Calculations on Tl3Co(OH)12 (R-3) with HSE06 yield a computed direct gap Eg^dir of 2.90 eV and a computed SOC-corrected band gap of 2.85 eV. With HSE06, we obtain for LiAlO2 (#122) a computed direct gap Eg^dir of 7.15 eV. Calculations on AuGeSe3 (P-1) with r²SCAN+rVV10 yield a computed direct gap Eg^dir of 1.43 eV. Calculations on Ca2AsI (#227) with HSE06 yield a computed direct gap Eg^dir of 2.18 eV, a theoretical density of 3.79 g/cm3 and an energy above the convex hull of competing phases of 8 meV/atom. With r²SCAN+rVV10, we obtain for Nb2SiO7 (#15) a computed direct gap Eg^dir of 3.57 eV. Calculations on Na3CdOF3 (P4/mmm) with HSE06 yield a computed direct gap Eg^dir of 4.24 eV and a computed SOC-corrected band gap of 2.13 eV. With HSE06, we obtain for CrCl2 (P21/c) a computed direct gap Eg^dir of 2.39 eV. With HSE06, we obtain for ZnO (#140) a computed direct gap Eg^dir of 3.25 eV. In experiments on ZnO (wurtzite, P63mc), the band gap is 3.37 eV (bulk). With r²SCAN+U, we obtain for CuHgO2 (#88) a computed direct gap Eg^dir of 1.15 eV. With HSE06, we obtain for Li5AsH2 (#65) a computed direct gap Eg^dir of 1.17 eV and a computed SOC-corrected band gap of 0.94 eV. With HSE06, we obtain for Ge2TcO6 (#14) a computed direct gap Eg^dir of 2.92 eV. Calculations on Lu2HgSiO6 (P-1) with r²SCAN+rVV10 yield a computed direct gap Eg^dir of 3.49 eV. With HSE06, we obtain for RbBC7 (#40) a computed direct gap Eg^dir of 0.66 eV. With r²SCAN+rVV10, we obtain for ZrSiSe4 (#14) a computed direct gap Eg^dir of 0.63 eV. With HSE06, we obtain for PbScF7 (#2) a computed direct gap Eg^dir of 4.85 eV. With HSE06, we obtain for LiMoAsS (#186) a computed direct gap Eg^dir of 1.86 eV. With HSE06, we obtain for Ba5TeS4 (#194) a computed direct gap Eg^dir of 2.48 eV. With HSE06, we obtain for NiCoMnMo4B7N7Se2S6Cl6 (#143) a computed direct gap Eg^dir of 1.83 eV. Calculations on MnF2 (#227) with HSE06 yield a computed direct gap Eg^dir of 5.29 eV and a theoretical density of 1.60 g/cm3. In experiments on MnF2 (rutile, P42/mnm), the band gap is 9.0 eV. In experiments on MnF2 (tetragonal, P42/mnm), the density is 3980 kg/m³ (298 K). Calculations on NaSb (#14) with HSE06 yield a computed direct gap Eg^dir of 1.11 eV. Measurements on it find a band gap of 0.82 eV. With HSE06, we obtain for ZnMo2O7 (#2) a computed direct gap Eg^dir of 3.58 eV. Calculations on IrV2O7 (#205) with HSE06+D3 yield a computed direct gap Eg^dir of 0.94 eV and a theoretical density of 4.38 g/cm3. Calculations on ScMoN2 (#12) with r²SCAN yield a computed direct gap Eg^dir of 0.47 eV. With HSE06, we obtain for RhVO4 (#109) a computed direct gap Eg^dir of 1.38 eV.